crystal, symmetry, theory, formation energy referenced to the C2/m phases of TiO2 and ZrO2 [meV per atom]
zirconium titanate (ZrTiO4), Cm, hybrid DFT (HSE06), 31.71
Zr3TiO8, Cm, hybrid DFT (HSE06), 9.792